surface reaction CHCHCHCH(ads) + O(ads) → CHCHCHC(ads) + OH(ads) on Ru(0001) by rev-vdW-DF2 => carbon-hydrogen distance in the activated complex (bond being broken) 1.48 Å, TS H···O distance (bond formation) 1.30 Å, imaginary frequency of the transition state (magnitude, rigid slab) 1616 cm^-1, net Bader charge of the adsorbate at the transition state -1.49 e, zero-point energy contribution to the forward activation barrier -0.13 eV
the reaction Rh(EtCp)(chd)* + O* → Rh(cyclo[CH2CHCHCHCHCH])(EtCp)* + OH* on Rh(211), chd: 1,3-cyclohexadiene by rev-vdW-DF2 (remark: the barrier may be too low, as DFT didn't follow the whole path; a much lower path may exist) => carbon-hydrogen distance in the activated complex (bond being broken) 1.36 Å, TS H···O distance (bond formation) 1.41 Å, imaginary frequency of the transition state (magnitude, rigid slab) 1345 cm^-1, net Bader charge of the adsorbate at the transition state -0.22 e, zero-point energy contribution to the forward activation barrier 0.00 eV
surface reaction CHC(O)CHC(C)O(ads) + O(ads) → CC(O)CHC(C)O(ads) + OH(ads) on Mo(111) by rev-vdW-DF2 => carbon-hydrogen distance in the activated complex (bond being broken) 1.53 Å, TS H···O distance (bond formation) 1.23 Å, imaginary frequency of the transition state (magnitude, rigid slab) 1463 cm^-1, net Bader charge of the adsorbate at the transition state -3.73 e, zero-point energy contribution to the forward activation barrier -0.13 eV
CHCHCHC* → CCHCHC* + H* on Ir(211) by rev-vdW-DF2 (remark: the barrier may be far too high, as the path may not begin at the reactant's lowest pose) => carbon-hydrogen distance in the activated complex (bond being broken) 1.47 Å, imaginary frequency of the transition state (magnitude, rigid slab) 821 cm^-1, net Bader charge of the adsorbate at the transition state -0.65 e, zero-point energy contribution to the forward activation barrier -0.17 eV